Calculated properties

When the initial uptake of trichloro(cyclopentadienyl)hafnium after the inhibitor aniline (100 Pa; a full layer wherever it stays) on Cu(111) (clean) vs. a-SiO<sub>2</sub> (4.1 OH nm⁻²) (precursor supplied at 10 Pa) is calculated with transition-state theory on optB88-vdW//r²SCAN+rVV10 (no better than guessing on published processes) (remark: r2SCAN+rVV10 missed its lab check on sticking probabilities; first steps on ideal surfaces, not a film's selectivity; one patch of a glass that a learned potential made; the limits are for a further step that takes 1 s or no time; the slab has a lower form; this approach missed its lab check on selectivity; uptake on Cu(111) is rough; uptake on SiO2 may be too low), the lower limit of log10 of the uptake-rate ratio Cu(111)/SiO<sub>2</sub> at 150 °C is -8.7, the lower limit of log10 of the uptake-rate ratio Cu(111)/SiO<sub>2</sub> at 250 °C is -9.6, the lower limit of log10 of the uptake-rate ratio Cu(111)/SiO<sub>2</sub> at 350 °C is -9.9, the upper limit of log10 of the uptake rate on Cu(111) over that on SiO<sub>2</sub> at 150 °C is 0.1, the upper limit of log10 of the uptake rate on Cu(111) over that on SiO<sub>2</sub> at 250 °C is 0.7 and the upper limit of log10 of the uptake rate on Cu(111) over that on SiO<sub>2</sub> at 350 °C is 1.0.